When a (110)-oriented tetragonal CoCu2Pt surface in P4mm (3.8 Å thick film) is calculated with PBEsol+SOC, the electron work function is 5.14 eV.
When a (010)-oriented orthorhombic Si6VW2 surface in Immm (11.7 Å thick film) is calculated with DFT-PBEsol, the γ_surf is 2.69 J m⁻².
We ran DFT-r2SCAN on a (100)-oriented tetragonal Au4Cu surface in I4/m (12.8 Å thick film) and found that its near-Fermi-level density of states (DOS, window half-width ≈ 0.2 eV) is 0.251 states/eV per atom.
We ran PET-MAD-S 1.6 (machine-learned potential) on tetragonal GePb4Te5 in I4 and found that its lowest zone-center optical phonon frequency (negative if imaginary) is -26.91 1/cm.
We ran DFT-HSE06 on a (11-20)-oriented rhombohedral Al5CuNi2 surface in R3m (6.9 Å thick film) and found that its theoretical VBM–CBM gap is 0.00 eV.
We ran DFT-PBEsol on the (110) surface of MnRu5Ga4 in P4/mmm (8.4 Å film) and found that its near-Fermi-level density of states (DOS, window half-width ≈ 0.2 eV) is 1.013 states/eV per atom, its spin polarization ratio near the Fermi energy is 10.27 % and its maximum spin magnetic moment on a single atom is 2.935 μ_B.
We ran r²SCAN+D4 on a (11-20)-oriented trigonal Al2Au2BaMg surface in P-3m1 (6.7 Å thick film) and found that its near-Fermi-level density of states (DOS, window half-width ≈ 0.2 eV) is 0.643 states/eV per atom.
We ran DFT-r2SCAN on a (100)-oriented tetragonal InMg2SnSr surface in I4mm (7.0 Å thick film) and found that its theoretical VBM–CBM gap is 0.00 eV.
We ran rVV10 on a Nb_Mo center in monoclinic Cl3MoO in P21/c (1/8 substitution) and found that its net magnetic moment of the simulation cell (spin only) is 7 μ_B and its maximum spin magnetic moment on a single atom is 0.443 μ_B.
We ran HSEsol on a (10-10)-oriented slab of AgCa2 (thickness of about 7 Å, with substitution of the outermost Ca by Sr) and found that its near-Fermi-level density of states (DOS, window half-width ≈ 0.2 eV) is 0.714 states/eV per atom.
We ran DFT-HSE06 on a (010)-oriented orthorhombic perovskite BiInO3 surface in Pna21 (8.4 Å thick film) and found that its valence band maximum below the vacuum level is 6.40 eV.
We ran mBJ on LaLuO3 in R-3 and found that its theoretical widest band gap in the vicinity of the Fermi level is 4.518 eV and its theoretical ε(lowest unoccupied) − ε(highest occupied) is 4.518 eV. As measured, LaLuO3 (perovskite, Pnma) has an optical gap of 5.6 eV.